Computed values

Crystal & System & Method & Remark & E_f (q = 0) [eV] & E_f (q = -1) [eV] & E_f (q = -2) [eV] \\
\hline
an Al vacancy near the interface of pseudomorphic Al0.25Ga0.75N on GaN(0001) & 6.1 Å into the Al0.25Ga0.75N from interface 2, the N face, (000-1), of GaN against Al0.25Ga0.75N, at a site bonded to 4 N, Fermi level at the VBM of GaN, against fcc Al & r²SCAN & one site in one model; not checked against measurements & 9.37 & 10.27 & 11.57 \\